- Mn3Fe3Co2Ni2 (P4mm): BEEF-vdW (remark: doubtful) theoretical Eg 0.00 eV